DFT results

[PBEsol+DMFT] Co₃Ni (P6₃/mmc), -2.4% strain along [11̄00], no Poisson relaxation: largest local d moment surviving at long times in the paramagnet = 0.817 μB, largest instantaneous d-shell magnetic moment = 1.609 μB, QP mass enhancement = 2.244
[PBE+U] Rb₄CdCo₃F₁₂ (P1): largest local spin magnetic moment μ_spin = 2.790 μB
[LDA] MgLaNi4 (F-43m), +3% biaxial strain in the (001) plane, other dimensions held: electronic DOS in a window of about ±0.2 eV centered on the Fermi energy = 1.014 states/eV per atom
[HSE06] MnBGe (P2₁/m), fixed MnBSi cell: theoretical bandgap = 0.0 eV
[PET-MAD-S 1.6 (machine-learned potential)] Ru₄PdGa₅ (P4/mmm) (remark: without LO-TO splitting): top zone-centre optical mode = 229 cm⁻¹
[PBEsol+SOC] TiIr (P4/mmm): electronic DOS in a window of about ±0.2 eV centered on the Fermi energy = 0.986 states/eV per atom
[DD-r²SCANH+SOC] Hg2Cd5S7 (I-4m2): theoretical bandgap = 1.7 eV
[PBEsol] Ni2Ir4GaAl (P4/mmm): minimum optical phonon frequency ω_min at the Γ point (imaginary modes negative) = 52.26 cm⁻¹
[r2SCAN] V₄Cu₅O₁₂ (C2/c): net spin moment = 0.1 μB per atom
[MACE-MPA-0 (machine-learned potential)] Rh₅Co₇ (P3m1): Voigt–Reuss–Hill shear modulus = 107.7 GPa, E_VRH = 278.4 GPa, elastic tensor component C11 = 397.9 GPa, elastic tensor component C12 = 158.5 GPa, elastic tensor component C13 = 129.5 GPa, elastic tensor component C33 = 385.8 GPa
[PBEsol] LaFeO3 (P4/mbm): theoretical bandgap = 0.0 eV
[evGW0@r²SCAN] Ba₃Bi₄O₉ (R32): theoretical bandgap = 2.3 eV